Simulation summary

According to mBJ, YGe₃O₆H₃ [R3m] (cell parameters taken from ScGe₃O₆H₃) has a hole mass (harmonic mean over directions) of 3.539 m_e.
According to r²SCAN0, WZr₃N₆ [Cmc2₁] has a calculated smallest direct gap of 3.909 eV.
At the PET-MAD-S 1.6 (machine-learned potential) level, ZnCdK₂F₆ [Fm3̄m] shows a lowest optical phonon at the zone centre (negative if imaginary) of -69.58 cm⁻¹.
At the GGA-PBEsol level, Co2PdPt4 [I4mm] shows a density of states within about 0.2 eV of the Fermi level of 1.205 states/eV per atom, a spin polarisation near the Fermi level of -29.55 % and a largest spin moment on one atom of 1.987 μB.